DFT results

HSE06 predicts that Sc_{Pt} in Pt2Sn3 (P63/mmc) (8.33% Sc-doped) has a density of states N(E) averaged over approximately EF ± 0.4 eV of 0.296 states/eV per atom.
r2SCAN gives Zn_{Cd}[0] (site 1 of 3) in Cd3ZnSe3Te (Pm) (32-atom supercell, referenced to the pure elements) a defect formation energy of -0.03 eV.
PBEsol gives Al_{i}[0] in RhCo2Al4 (R-3m) (supercell of 28 atoms) a density of states N(E) averaged over approximately EF ± 0.4 eV of 0.403 states/eV per atom.
r2SCAN predicts that the (110) surface of Ba5Ca (P4/mmm) (10.3 Å film) has a density of states N(E) averaged over approximately EF ± 0.2 eV of 1.439 states/eV per atom.